Simulation summary

We ran PBEsol ΔSCF on r2SCAN+rVV10 geometries on a Si atom (in C4H11O3Si; bonded to 3 O, and to O of the surface) of the adsorbed product of the step O-Si(OEt)3* + H2O → O-Si(OH)(OEt)2* + EtOH (earlier: Si(OEt)4 binds at O-H and loses OEt as EtOH) on α-cristobalite SiO$_{2}$ (101) with silanol number α$_{OH}$ = 4.9 nm⁻² (single silanols) (coverage 0.61 × 10¹⁴ cm⁻²) (remark: its lab check passed, but had no case like this; the product may have lower forms) and found that its Si 2p3/2 core-level binding energy (CLBE, from the surface's pre-adsorption vacuum level, aligned to one measured peak) is 108.24 eV and its silicon 2p3/2 core-electron binding energy shift (ΔCEBE) from the same level in the substrate is -0.16 eV.
When O vacancy in amorphous In–Ga–Zn–O with a cation ratio In:Ga:Zn of 1:1:4 is calculated with DFT-HSE06 (remark: a learned potential made the glass; not checked against measurements), the sample-to-sample standard deviation of the long-range migration barrier out of the deepest site, charge state +2 is 0.14 eV.
We ran r2SCAN+rVV10 on a Cr atom (in C5CrO5; bonded to 5 C and O, and to 2 Al of the surface) of reacted Cr(CO)6 (split into C5CrO5 (on Al and Ru) and CO (on Al and Ru)) on bare RuAl(110) surface (coverage 1.00 × 10¹⁴ cm⁻²) (remark: other products may be lower) and found that its Cr-C bond length (min) is 1.86 Å, its largest bonded Cr–C distance is 2.42 Å, its chromium–oxygen bond length is 2.21 Å, its shortest Cr–Al_surf bond distance is 2.66 Å, its length of the longest bond from chromium to surface aluminum is 2.72 Å and its Δz above the uppermost heavy atom of the adsorbate-free surface is 2.1 Å.
We ran LAK on r2SCAN geometries on an O atom (bonded to 3 Ga; 2.70 Å from the defect) at an O vacancy (charge 0; the missing O was bonded to 3 Ga; nearest metals Ga at 1.4 Å, Ga at 1.6 Å, Ga at 2.1 Å, Ga at 3.0 Å and Ga at 3.4 Å) in amorphous Ga2O3 (remark: such values missed their lab check; a learned potential made the glass) and found that its C_Q(¹⁷O) is 3.92 MHz.
We ran r2SCAN on r2SCAN+rVV10 geometries on a surface Al atom (bonded to 6 Ni and 4 Al, and to O of the adsorbate; 0.1 Å above the adsorbate-free surface's top heavy atom; one of 2 alike) beside intact adsorbed O3 on bare NiAl(110) surface (coverage 1.08 × 10¹⁴ cm⁻²) (remark: at best metastable, as a reacted form is lower) and found that its Bader charge on Al in the ground state is 1.79 e and its Bader charge of Al with the core hole (hole charge included) is 0.53 e.
We ran LDA on r2SCAN+rVV10 geometries on a short-circuited ZrB$_{2}$(0001)/GaN(0001)/ZrB$_{2}$(0001) capacitor with a wurtzite film and B-terminated electrodes (monodomain ferroelectric 8 cation layers thick, AlB$_{2}$-type ZrB$_{2}$ constrained to its in-plane lattice, abrupt interfaces) (remark: not checked against measurements; sensitive to the k-mesh; a band edge is near the Fermi level in r2SCAN+rVV10, so carriers may spill into the film) and found that its out-of-plane internal field E$_{int}$ in the film (positive if parallel to the polarization) is 6.7 MV/cm.
We ran ωB97M-V/SMD//B3LYP-D4 on the intermediate in the aqueous cleavage of the Si-F bond of Si(OSiH3)2(OH)-F (a cluster model of fluorinated SiO2) by OH⁻ (3 further explicit waters, etchant at 1 mol/L, associative path; at this point: adduct) and found that its Wiberg bond index of the Si–F bond to the leaving group is 0.46, its intrinsic atomic orbital partial charge on the central silicon atom is 1.90 e and its leaving F atom charge (IAO) is -0.65 e.
We ran HSE06-D3(BJ)//r2SCAN+rVV10 on the reaction Si3H8(g) + H* → SiH3* + Si2H6(g) (exchange with a surface group; the molecule's Si atom gives one of its own H atoms to the leaving group, and takes the surface's) at a surface Ge atom next to Ge on Si(001)-(2×1):H (A = 2.36 nm² per surface cell) (remark: not checked against measurements) and found that its E$_{a}$ (relative to the adsorbed state) is 1.95 eV, its E$_{TS}$ relative to separated reactants is 1.29 eV, its reverse barrier height with respect to the products in their adsorbed state is 2.08 eV and its effective energy barrier including the desorption step (largest climb from any state to any later state) is 1.95 eV.